- complex of an O vacancy and 2 substitutional Y (replacing 2 neighboring Hf) close to the amorphous HfO2/amorphous InGaZnO4 interface, 0.0 Å into the amorphous HfO2 from interface 1: HISS (remark: one site in one model; shallow levels aren't counted; a nearby site is lower; a lower state of another sort isn't counted; includes a wider rearrangement of the stack) stable charge state across the a-InGaZnO4 band gap 0.00 e
- Sn on Ga's site with added F near the interface of amorphous SiO2 on amorphous InGaZnO4 (model 2), 3.9 Å into the amorphous InGaZnO4 from interface 1: DFT-HSE06 (remark: one site in one model; shallow levels aren't counted) stable charge state across the a-InGaZnO4 band gap 0.00 e
- an O vacancy near the interface of amorphous Al2O3 on amorphous InGaZnO4, 1.4 Å into the amorphous Al2O3 from interface 2, at a site bonded to 3 Al: HISS (remark: one site in one model; shallow levels aren't counted; a nearby site is lower; a lower state of another sort isn't counted; a lower structure may be missing) stable charge state across the a-InGaZnO4 band gap 2 e